amorphous InGaZnO4 (a-InGaZnO4), O atom (bonded to 1 In and 2 Ga; 3.12 Å from the defect) at an O vacancy holding two H (charge +2; as one H on metal and a hydroxyl; the missing O was bonded to 3 In and 1 Ga; nearest metals In at 2.1 Å, In at 2.2 Å, Ga at 2.3 Å, In at 2.4 Å and Ga at 3.4 Å) by r2SCAN meta-GGA (remark: such values missed their lab check; a learned potential made the glass) → ¹⁷O quadrupole coupling constant (C_Q) 3.11 MHz, EFG asymmetry parameter η 0.64